Within HSE06 + SOC, electrons in BiSb3Te6 in Cm is found to have a Seebeck coefficient at 300 K (doping 1e+18 per cm³) of -222 μV/K, a Seebeck coefficient at 300 K (doping 1e+19 per cm³) of -164 μV/K and a Seebeck coefficient at 300 K (doping 1e+20 per cm³) of -50 μV/K.

Within HSE06 + SOC, electrons in the conduction band of indium sesquiselenide in No. 44 is found to have a Seebeck coefficient at 300 K (doping 1e+18 per cm³) of -249 μV/K, a Seebeck coefficient at 300 K (doping 1e+19 per cm³) of -91 μV/K and a Seebeck coefficient at 300 K (doping 1e+20 per cm³) of -25 μV/K.

Electrons in the conduction band of CuBaAs in No. 187 was studied in HSE06 + SOC, where its Seebeck coefficient at 300 K (doping 1e+18 per cm³) equals -752 μV/K, its Seebeck coefficient at 300 K (doping 1e+19 per cm³) equals -554 μV/K, its Seebeck coefficient at 300 K (doping 1e+20 per cm³) equals -356 μV/K and its Seebeck coefficient at 300 K (doping 1e+21 per cm³) equals -163 μV/K.

Free holes in Pd2GeO6 in No. 12 was studied in r2SCAN + SOC, where its Seebeck coefficient at 300 K (doping 1e+18 per cm³) equals 689 μV/K, its Seebeck coefficient at 300 K (doping 1e+19 per cm³) equals 491 μV/K, its Seebeck coefficient at 300 K (doping 1e+20 per cm³) equals 296 μV/K and its Seebeck coefficient at 300 K (doping 1e+21 per cm³) equals 127 μV/K.

Electrons in the conduction band of rock-salt scandium monophosphide in No. 225 was studied in HSE06 + SOC, where its Seebeck coefficient at 300 K (doping 1e+18 per cm³) equals -5 μV/K, its Seebeck coefficient at 300 K (doping 1e+19 per cm³) equals -5 μV/K, its Seebeck coefficient at 300 K (doping 1e+20 per cm³) equals -5 μV/K and its Seebeck coefficient at 300 K (doping 1e+21 per cm³) equals -8 μV/K.

Within HSE06 + SOC, free holes in β-silver bismuth diselenide is found to have a Seebeck coefficient at 300 K (doping 1e+18 per cm³) of 554 μV/K, a Seebeck coefficient at 300 K (doping 1e+19 per cm³) of 360 μV/K, a Seebeck coefficient at 300 K (doping 1e+20 per cm³) of 187 μV/K and a Seebeck coefficient at 300 K (doping 1e+21 per cm³) of 67 μV/K.

Within HSE06 + SOC, electrons in the conduction band of gallium mononitride is found to have a Seebeck coefficient at 300 K (doping 1e+18 per cm³) of -291 μV/K, a Seebeck coefficient at 300 K (doping 1e+19 per cm³) of -119 μV/K and a Seebeck coefficient at 300 K (doping 1e+20 per cm³) of -31 μV/K.

Within HSE06 + SOC, electrons in the conduction band of MgBa4Si2N6 in No. 70 is found to have a Seebeck coefficient at 300 K (doping 1e+18 per cm³) of -540 μV/K, a Seebeck coefficient at 300 K (doping 1e+19 per cm³) of -342 μV/K, a Seebeck coefficient at 300 K (doping 1e+20 per cm³) of -157 μV/K and a Seebeck coefficient at 300 K (doping 1e+21 per cm³) of -36 μV/K.

Free holes in Pt4SrAs6 in No. 15 was studied in HSE06 + SOC, where its Seebeck coefficient at 300 K (doping 1e+18 per cm³) equals 477 μV/K, its Seebeck coefficient at 300 K (doping 1e+19 per cm³) equals 287 μV/K, its Seebeck coefficient at 300 K (doping 1e+20 per cm³) equals 143 μV/K and its Seebeck coefficient at 300 K (doping 1e+21 per cm³) equals 33 μV/K.

Within r2SCAN + SOC, electrons in the conduction band of CrAg6SiO8 in No. 141 (remark: The undoped crystal's own electrons and holes change the coefficient by 10 μV/K or more up to 10²⁰ per cm³ at 300 K, up to 10²⁰ at 600 K and up to 10²⁰ at 900 K, and the second set's often at heavier doping and lower temperature too. Those values hang on the gap, and on giving electrons and holes the same relaxation time. r2SCAN can close a real gap. HSE06 gives these bands a gap of 0.68 eV) is found to have a Seebeck coefficient at 300 K (doping 1e+18 per cm³) of -29 μV/K, a Seebeck coefficient at 300 K (doping 1e+19 per cm³) of -36 μV/K, a Seebeck coefficient at 300 K (doping 1e+20 per cm³) of -66 μV/K and a Seebeck coefficient at 300 K (doping 1e+21 per cm³) of -21 μV/K.

Electrons in Sc2Ir5SiB2 in P4/mbm was studied in r2SCAN + SOC (remark: The undoped crystal's own electrons and holes change the coefficient by 10 μV/K or more up to 10²¹ per cm³ at 300 K, up to 10²¹ at 600 K and up to 10²¹ at 900 K, and the second set's often at heavier doping and lower temperature too. Those values hang on the overlap, and on giving electrons and holes the same relaxation time. r2SCAN can close a real gap. HSE06 gives these bands no gap), where its Seebeck coefficient at 300 K (doping 1e+18 per cm³) equals -20 μV/K, its Seebeck coefficient at 300 K (doping 1e+19 per cm³) equals -20 μV/K, its Seebeck coefficient at 300 K (doping 1e+20 per cm³) equals -19 μV/K and its Seebeck coefficient at 300 K (doping 1e+21 per cm³) equals -13 μV/K.

Within r2SCAN + SOC, free holes in 4H-zinc(II) sulfide is found to have a Seebeck coefficient at 300 K (doping 1e+18 per cm³) of 564 μV/K, a Seebeck coefficient at 300 K (doping 1e+19 per cm³) of 369 μV/K, a Seebeck coefficient at 300 K (doping 1e+20 per cm³) of 190 μV/K and a Seebeck coefficient at 300 K (doping 1e+21 per cm³) of 59 μV/K.

Free holes in barium metaantimonate in No. 162 was studied in r2SCAN + SOC, where its Seebeck coefficient at 300 K (doping 1e+18 per cm³) equals 805 μV/K, its Seebeck coefficient at 300 K (doping 1e+19 per cm³) equals 607 μV/K, its Seebeck coefficient at 300 K (doping 1e+20 per cm³) equals 409 μV/K and its Seebeck coefficient at 300 K (doping 1e+21 per cm³) equals 210 μV/K.

Within r2SCAN + SOC, electrons in the conduction band of trigonal barium silicide in No. 164 (remark: The undoped crystal's own electrons and holes change the coefficient by 10 μV/K or more up to 10²¹ per cm³ at 300 K, up to 10²¹ at 600 K and up to 10²¹ at 900 K, and the second set's often at heavier doping and lower temperature too. Those values hang on the overlap, and on giving electrons and holes the same relaxation time. r2SCAN can close a real gap. HSE06 gives these bands no gap) is found to have a Seebeck coefficient at 300 K (doping 1e+18 per cm³) of -1 μV/K, a Seebeck coefficient at 300 K (doping 1e+19 per cm³) of -1 μV/K, a Seebeck coefficient at 300 K (doping 1e+20 per cm³) of -1 μV/K and a Seebeck coefficient at 300 K (doping 1e+21 per cm³) of -3 μV/K.

Within r2SCAN + SOC, free holes in cubic AlLiK2F6 is found to have a Seebeck coefficient at 300 K (doping 1e+18 per cm³) of 816 μV/K, a Seebeck coefficient at 300 K (doping 1e+19 per cm³) of 618 μV/K, a Seebeck coefficient at 300 K (doping 1e+20 per cm³) of 420 μV/K and a Seebeck coefficient at 300 K (doping 1e+21 per cm³) of 224 μV/K.

Electrons in ZnIn2TeSe3 in P1 was studied in r2SCAN + SOC, where its Seebeck coefficient at 300 K (doping 1e+18 per cm³) equals -250 μV/K, its Seebeck coefficient at 300 K (doping 1e+19 per cm³) equals -92 μV/K and its Seebeck coefficient at 300 K (doping 1e+20 per cm³) equals -29 μV/K.

Within r2SCAN + SOC, electrons in the conduction band of Na2C6O4Br2·4H2O in No. 2 (remark: The undoped crystal's own electrons and holes change the coefficient by 10 μV/K or more up to 10¹⁸ per cm³ at 900 K, and the second set's often at heavier doping and lower temperature too. Those values hang on the gap, and on giving electrons and holes the same relaxation time. r2SCAN usually makes a gap too narrow. HSE06 gives these bands a gap of 2.34 eV; The electrons are so heavy that they may hop rather than move in bands, which the calculation assumes) is found to have a Seebeck coefficient at 300 K (doping 1e+18 per cm³) of -701 μV/K, a Seebeck coefficient at 300 K (doping 1e+19 per cm³) of -502 μV/K, a Seebeck coefficient at 300 K (doping 1e+20 per cm³) of -303 μV/K and a Seebeck coefficient at 300 K (doping 1e+21 per cm³) of -97 μV/K.

Within r2SCAN + SOC, holes in ZnGeAs2 in P-4m2 (remark: The undoped crystal's own electrons and holes change the coefficient by 10 μV/K or more up to 10²⁰ per cm³ at 300 K, up to 10²⁰ at 600 K and up to 10²⁰ at 900 K, and the second set's often at heavier doping and lower temperature too. Those values, of which some even have their sign reversed, hang on the overlap, and on giving electrons and holes the same relaxation time. r2SCAN can close a real gap) is found to have a Seebeck coefficient at 300 K (doping 1e+18 per cm³) of 1 μV/K, a Seebeck coefficient at 300 K (doping 1e+19 per cm³) of 6 μV/K, a Seebeck coefficient at 300 K (doping 1e+20 per cm³) of 38 μV/K and a Seebeck coefficient at 300 K (doping 1e+21 per cm³) of 36 μV/K.

Electrons in the conduction band of cubic rubidium lead trichloride was studied in HSE06 + SOC, where its Seebeck coefficient at 300 K (doping 1e+18 per cm³) equals -283 μV/K, its Seebeck coefficient at 300 K (doping 1e+19 per cm³) equals -115 μV/K and its Seebeck coefficient at 300 K (doping 1e+20 per cm³) equals -34 μV/K.

Electrons in the conduction band of WTb3B7 in No. 63 was studied in HSE, where its Seebeck coefficient at 300 K (doping 1e+18 per cm³) equals -18 μV/K, its Seebeck coefficient at 300 K (doping 1e+19 per cm³) equals -19 μV/K, its Seebeck coefficient at 300 K (doping 1e+20 per cm³) equals -27 μV/K and its Seebeck coefficient at 300 K (doping 1e+21 per cm³) equals -29 μV/K.

Within HSE06 + SOC, electrons in the conduction band of Ag2SeF6 in No. 12 is found to have a Seebeck coefficient at 300 K (doping 1e+18 per cm³) of -554 μV/K, a Seebeck coefficient at 300 K (doping 1e+19 per cm³) of -359 μV/K, a Seebeck coefficient at 300 K (doping 1e+20 per cm³) of -191 μV/K and a Seebeck coefficient at 300 K (doping 1e+21 per cm³) of -92 μV/K.

Within r2SCAN + SOC, electrons in the conduction band of ScBi3O6 in No. 148 is found to have a Seebeck coefficient at 300 K (doping 1e+18 per cm³) of -594 μV/K, a Seebeck coefficient at 300 K (doping 1e+19 per cm³) of -396 μV/K, a Seebeck coefficient at 300 K (doping 1e+20 per cm³) of -205 μV/K and a Seebeck coefficient at 300 K (doping 1e+21 per cm³) of -67 μV/K.

Within r2SCAN + SOC, electrons in the conduction band of AgB4O6F in No. 5 is found to have a Seebeck coefficient at 300 K (doping 1e+18 per cm³) of -446 μV/K, a Seebeck coefficient at 300 K (doping 1e+19 per cm³) of -252 μV/K, a Seebeck coefficient at 300 K (doping 1e+20 per cm³) of -91 μV/K and a Seebeck coefficient at 300 K (doping 1e+21 per cm³) of -22 μV/K.

Free holes in ScCuTe2 in No. 160 was studied in r2SCAN + SOC (remark: The undoped crystal's own electrons and holes change the coefficient by 10 μV/K or more up to 10¹⁹ per cm³ at 300 K, up to 10²⁰ at 600 K and up to 10²⁰ at 900 K, and the second set's often at heavier doping and lower temperature too. Those values, of which some even have their sign reversed, hang on the overlap, and on giving electrons and holes the same relaxation time. r2SCAN can close a real gap. HSE06 gives these bands a gap of 0.40 eV), where its Seebeck coefficient at 300 K (doping 1e+18 per cm³) equals -14 μV/K, its Seebeck coefficient at 300 K (doping 1e+19 per cm³) equals 21 μV/K and its Seebeck coefficient at 300 K (doping 1e+20 per cm³) equals 62 μV/K.

Within r2SCAN + SOC, free holes in Ca3SiO4Br2 in No. 2 is found to have a Seebeck coefficient at 300 K (doping 1e+18 per cm³) of 647 μV/K, a Seebeck coefficient at 300 K (doping 1e+19 per cm³) of 449 μV/K, a Seebeck coefficient at 300 K (doping 1e+20 per cm³) of 255 μV/K and a Seebeck coefficient at 300 K (doping 1e+21 per cm³) of 92 μV/K.

Free holes in Al2SrSiO3N2 in No. 19 was studied in HSE06 + SOC (remark: The holes are so heavy that they may hop rather than move in bands, which the calculation assumes), where its Seebeck coefficient at 300 K (doping 1e+18 per cm³) equals 708 μV/K, its Seebeck coefficient at 300 K (doping 1e+19 per cm³) equals 510 μV/K, its Seebeck coefficient at 300 K (doping 1e+20 per cm³) equals 312 μV/K and its Seebeck coefficient at 300 K (doping 1e+21 per cm³) equals 121 μV/K.

Within HSE06 + SOC, free holes in platinum dinitride in No. 205 is found to have a Seebeck coefficient at 300 K (doping 1e+18 per cm³) of 533 μV/K, a Seebeck coefficient at 300 K (doping 1e+19 per cm³) of 336 μV/K, a Seebeck coefficient at 300 K (doping 1e+20 per cm³) of 157 μV/K and a Seebeck coefficient at 300 K (doping 1e+21 per cm³) of 61 μV/K.

Within r2SCAN + SOC, free holes in Ga2Sr3As4 in No. 15 is found to have a Seebeck coefficient at 300 K (doping 1e+18 per cm³) of 364 μV/K, a Seebeck coefficient at 300 K (doping 1e+19 per cm³) of 180 μV/K, a Seebeck coefficient at 300 K (doping 1e+20 per cm³) of 60 μV/K and a Seebeck coefficient at 300 K (doping 1e+21 per cm³) of 22 μV/K.

Electrons in the conduction band of In2AuAgO4 in No. 187 was studied in r2SCAN + SOC (remark: The undoped crystal's own electrons and holes change the coefficient by 10 μV/K or more up to 10²⁰ per cm³ at 300 K, up to 10²⁰ at 600 K and up to 10²⁰ at 900 K, and the second set's often at heavier doping and lower temperature too. Those values, of which some even have their sign reversed, hang on the overlap, and on giving electrons and holes the same relaxation time. r2SCAN can close a real gap. HSE06 gives these bands a gap of 0.59 eV), where its Seebeck coefficient at 300 K (doping 1e+18 per cm³) equals 62 μV/K, its Seebeck coefficient at 300 K (doping 1e+19 per cm³) equals 53 μV/K and its Seebeck coefficient at 300 K (doping 1e+20 per cm³) equals -35 μV/K.

Free holes in silver metaborate in No. 15 was studied in r2SCAN + SOC, where its Seebeck coefficient at 300 K (doping 1e+18 per cm³) equals 654 μV/K, its Seebeck coefficient at 300 K (doping 1e+19 per cm³) equals 456 μV/K, its Seebeck coefficient at 300 K (doping 1e+20 per cm³) equals 262 μV/K and its Seebeck coefficient at 300 K (doping 1e+21 per cm³) equals 101 μV/K.

Within HSE06 + SOC, electrons in the conduction band of SnBaSi2O6 in No. 63 is found to have a Seebeck coefficient at 300 K (doping 1e+18 per cm³) of -530 μV/K, a Seebeck coefficient at 300 K (doping 1e+19 per cm³) of -334 μV/K, a Seebeck coefficient at 300 K (doping 1e+20 per cm³) of -151 μV/K and a Seebeck coefficient at 300 K (doping 1e+21 per cm³) of -44 μV/K.

Electrons in the conduction band of TiGe2O6 in No. 15 was studied in HSE06 + SOC, where its Seebeck coefficient at 300 K (doping 1e+18 per cm³) equals -633 μV/K, its Seebeck coefficient at 300 K (doping 1e+19 per cm³) equals -436 μV/K, its Seebeck coefficient at 300 K (doping 1e+20 per cm³) equals -243 μV/K and its Seebeck coefficient at 300 K (doping 1e+21 per cm³) equals -86 μV/K.